{"formula": "monoclinic KMoO3(IO3)", "sg": "P21/c", "xc": "r2SCAN meta-GGA", "electric field gradient (EFG) V_zz at potassium nuclei [×10²¹ V/m²]": -1.09, "K-site field-gradient asymmetry parameter": 0.91, "size of the K NMR quadrupolar coupling C_Q [MHz]": 1.58, "highest-frequency K NQR line [MHz]": 0.895, "electric field gradient (EFG) V_zz at molybdenum nuclei [×10²¹ V/m²]": 6.54, "Mo-site field-gradient asymmetry parameter": 0.27}
{"formula": "CaLaAl2Si2", "sg": "P-3m1", "xc": "r2SCAN meta-GGA", "electric field gradient (EFG) V_zz at calcium nuclei [×10²¹ V/m²]": 0.51, "Ca-site field-gradient asymmetry parameter": 0.00, "size of the Ca NMR quadrupolar coupling C_Q [MHz]": 0.503, "highest-frequency Ca NQR line [MHz]": 0.108, "electric field gradient (EFG) V_zz at lanthanum nuclei [×10²¹ V/m²]": 5.03, "La-site field-gradient asymmetry parameter": 0.00}